When the aqueous cleavage of the Ge-Ge bond of Ge(GeH3)2F-GeH3 (a cluster model of germanium) by F⁻ (3 further explicit waters, etchant at 1 mol/L, associative path) is calculated with LC-ωPBE-D3(BJ)/SMD//B3LYP-D4 (remark: this method missed its lab check; ωB97M-V's barriers for Ge and SiGe are far above those from measured etch rates), the Gibbs energy barrier at 25 °C (largest rise from the reactants or any minimum reached first) is 148.0 kJ/mol and the log10 of the Eyring rate per bond in s⁻¹ (25 °C, 1 mol/L of etchant) is -13.1.
We ran DFT-HSE06 on YCuAs2 (P4/nmm) (r2SCAN structure) and found that its product ρλ of resistivity and mean free path (constant mean free path, along a) is 14.0 ×10⁻¹⁶ Ω m², its product ρλ of resistivity and mean free path (constant mean free path, along c) is 407 ×10⁻¹⁶ Ω m² and its product ρλ of resistivity and mean free path (constant mean free path, from the conductivity's mean over directions) is 20.7 ×10⁻¹⁶ Ω m².
When an In atom (bonded to 5 O; 3.75 Å from the defect) at an O vacancy (charge 0; the missing O was bonded to 2 Ga and 1 Zn; nearest metals Ga at 2.1 Å, Ga at 2.4 Å, Zn at 2.6 Å, In at 3.6 Å and In at 3.6 Å) in InGaZnO4 in a low-density amorphous state at 4.75 g/cm³ is calculated with DFT-r2SCAN (remark: not checked against measurements; a learned potential made the glass; with the core hole its sign may differ), the initial-state In 1s binding-energy shift (relative to its element's mean in the defect-free film) is 0.39 eV and the initial-state In 1s binding-energy shift (relative to the same atom without the defect) is 0.05 eV.
When an O atom (bonded to 4 In; 3.22 Å from the defect) at interstitial H (charge -1; as H on metal; nearest metals Zn at 1.6 Å, In at 1.9 Å, Zn at 2.4 Å, Zn at 2.7 Å and In at 2.8 Å) in amorphous indium zinc oxide with an atomic In:Zn ratio of 1:1 is calculated with DFT-r2SCAN (remark: such values missed their lab check; a learned potential made the glass; usually not the lowest form at this charge), the quadrupole coupling C_Q of ¹⁷O is -3.15 MHz and the field-gradient asymmetry η is 0.30.
When the reaction Rh(C2H5)Cl2* + H* → RhCl2* + C2H6* on Al/Rh-terminated RhAl(110) is calculated with r²SCAN+rVV10//rev-vdW-DF2 (remark: this method puts whole depositions too far uphill), the reaction energy (each species adsorbed separately) is -0.34 eV.
We ran DFT-r2SCAN on a Ga atom (bonded to 4 O; 3.48 Å from the defect) at interstitial H (charge -1; as H on metal; nearest metals Ga at 1.6 Å, Ga at 2.4 Å, Ga at 2.9 Å, Ga at 3.0 Å and Zn at 3.1 Å) in amorphous gallium zinc oxide with an atomic Ga:Zn ratio of 5:1 (remark: such values missed their lab check; a learned potential made the glass; usually not the lowest form at this charge) and found that its quadrupole coupling C_Q of ⁷¹Ga is 14.5 MHz and its field-gradient asymmetry η is 0.25.
We ran DFT-r2SCAN on substitutional Al_N in a TiN(111)/o-Hf0.5Zr0.5O2/TiN(111) stack (at interface 1, in the electrode monolayer next to the oxide, with 6 Ti–defect bonds, 6.3×10¹³ cm⁻²) (remark: one site in one model; the defect moves or rebonds away from this site; includes another atom's leaving its site) and found that its length of the Al atom's shortest bond, to N is 2 Å and its Bader charge of the Al atom is 0.48 e.
We ran r²SCAN-D4/SMD//B3LYP-D4 on the aqueous oxidation of the Ge-H bond of Ge(SiH3)F2-H (a cluster model of SiGe) by HO2⁻ (3 further explicit waters, etchant at 1 mol/L, multistep oxidation) (remark: this method missed its lab check; the change with temperature is unreliable; ωB97M-V's barriers for Ge and SiGe are far above those from measured etch rates) and found that its log10 of the Eyring rate per bond in s⁻¹ (80 °C, 1 mol/L of etchant) is 2.1.
When α-PbO2-type TiO2 with 2 B substituted for Ti and 1 O vacancy per 16 formula units (most stable of the configurations tested, unstressed, P1 space group) is calculated with r²SCAN+rVV10 (remark: not checked against measurements; the α-PbO2-type cell's phonons weren't tested), the mean bond length of Ti is 1.929 Å, the effective coordination number of Ti is 5.3, the mean bond length of B is 1.385 Å and the effective coordination number of B is 3.
We ran DFT-r2SCAN on a freestanding 3.94 nm thick membrane with (100) surface orientation, made of Mo (Im-3m) (25 atomic layers thick, [001] transport at 300 K, states projected onto atom-centered spheres) and found that its share of the ballistic conductance (layer 13 from the top) is 3.5 %.
We ran r²SCAN+rVV10 on the band of the twist of CH2 bonded to C and N (mixed with the rock of CH3 bonded to C; the lower in wavenumber of 2 such; one mode per cell) at the reacting site after the step O-H* + Hf(NEtMe)4 → O-Hf(NEtMe)3* + HNEtMe on α-cristobalite SiO2(101) surface with 4.9 single silanol groups per nm² (cell covering 1.6 square nanometres) (remark: such values missed their lab check in r2SCAN+rVV10; the product may have lower forms) and found that its harmonic wavenumber is 1290 cm-1.
We ran DFT-HSE06 on wurtzite GaN alloyed with Sb at 8.33% of the cation sites (zero external stress, random alloy modelled by one Ga44Sb4N48 SQS) (remark: the same calculation in r2SCAN+rVV10 missed its lab check) and found that its optical permittivity perpendicular to c is 5.67 and its optical permittivity along c is 5.91.